Simulation summary

According to PBEsol, Ti in an interstitial position in cubic boron phosphide (charge +1, 3 unpaired electrons) has an on-site force constant of Ti (in any direction) of 29.7 eV/Å².